DFT results

Within hybrid DFT (HSE06), the (100) surface of C10H13O11Pr (P-1) (ending in H (out of CH2O2) over H (out of 3 H), 2 O, half a plane of O, 2 H (out of 3 H), H, CHO2 (out of CH2O2) and O, from the bulk band edges) (remark: 4f levels left out) is found to have an EA of 3.21 eV.
a Bi2MnCrO6(110) slab (#1) (O-terminated, with O and O beneath, from the bulk band edges) was studied in hybrid DFT (HSE06), where its EA equals 3.07 eV.
The (111) surface of NbFeSb (F-43m) (ending in Sb over Fe, from the bulk band edges) was studied in hybrid DFT (HSE06), where its EA equals 3.92 eV.
Within hybrid DFT (HSE06), a Ba3SnP3(010) slab (#14) (Sn-terminated, with P beneath, from the bulk band edges) is found to have an EA of 2.37 eV.
Within hybrid DFT (HSE06), a SrCa2V2O8(0001) slab (#148) (Ca-terminated, with 3 O beneath, from the bulk band edges) is found to have an EA of 0.69 eV.
The (001) surface of SrGaH5 (Pnma) (ending in H (out of GaH3) over GaH2 (out of GaH3) and 2 H, from the bulk band edges) was studied in DFT (r2SCAN), where its EA equals 2.44 eV.
Within r2SCAN+U, a PbNiF6(01-12) slab (#148) (F-terminated, with 2 F beneath, from the bulk band edges) is found to have an EA of 7.46 eV.
The (11-1) surface of Na2CaP2S6·8H2O (C2/c) (ending in S over NaPS, from the bulk band edges) was studied in r2SCAN+rVV10, where its EA equals 2.43 eV.